Task: estimate the r2SCAN meta-GGA result for ordered AlAs0.5Sb0.5 [P-4m2].
Answer: lowest zone-center optical phonon frequency (negative if imaginary) 86.41 cm-1